Computed values

AgMg2InS4 (I-42m) was studied in GW (G₀W₀@r2SCAN), where its computed Eg (direct) equals 3.26 eV, its VBM quasiparticle weight Z equals 0.77, its QP weight at the CBM equals 0.81, its computed band gap with SOC equals 3.24 eV and its computed direct band gap with SOC equals 3.24 eV.